Simulation summary

MoO3 [P31c]; r2SCAN+rVV10; enthalpy of formation -2.1 eV/atom; vs observed: MoO3 (MoO3 type, Pnma): formation enthalpy = -745.6 kJ/mol (298 K)
CdTl<sub>4</sub>I<sub>6</sub> [P4/mnc]; r2SCAN+rVV10; enthalpy of formation -0.7 eV/atom
Sr<sub>3</sub>Li<sub>4</sub>Si<sub>2</sub>N<sub>6</sub> [C2/m]; DFT (r2SCAN); enthalpy of formation -1.1 eV/atom
TlTcO4 [Pnma]; r2SCAN+rVV10; enthalpy of formation -1.5 eV/atom